Computed values

orthorhombic CdRh₂Pt [No. 65] by HSE06 => formation energy per atom -0.09 eV per atom
NbAu3 [P63/mmc], on the lattice of NbPd3 by BLYP => density of electronic states g(E) within roughly 0.2 eV on either side of the Fermi level 1.121 states/eV per atom
YCuSn [P63mc], on the lattice of YAuSn by HISS+SOC => theoretical energy gap 0.00 eV
tetragonal MnPdLaGe₂ [No. 119], under 10 GPa pressure by MACE-MPA-0 (machine-learned potential) => lowest zone-center optical phonon frequency (negative if imaginary) 93.26 cm^-1
tetragonal ordered Al₀.₅In₀.₅N [No. 115], +2% [100] uniaxial strain by optB88-vdW => cell volume per atom 13.2 Å³ per atom
tetragonal TlMgRbF₄ [No. 107], -2.4% (001) biaxial strain by r2SCAN => lowest zone-center optical phonon frequency (negative if imaginary) 56.48 cm^-1, mean high-frequency relative permittivity 2.674, n_∞ (orientational average) 1.635, birefringence n_∥ − n_⊥ relative to the optic axis -0.066
tetragonal MgCaBa [No. 107], +2% (110) biaxial strain by HSE06 => theoretical energy gap 0.00 eV
rhombohedral ordered Ga₀.₇₅Al₀.₂₅P₀.₂₅As₀.₇₅ [No. 160], +1.2% (11-20) biaxial strain by PET-OMAD-S (machine-learned potential) => lowest zone-center optical phonon frequency (negative if imaginary) 46.95 cm^-1